DFT results

Within r²SCAN, the Y-Mg-Sn compound YMgSn [Pnma] is found to have an enthalpy of formation of -0.6 eV atom⁻¹.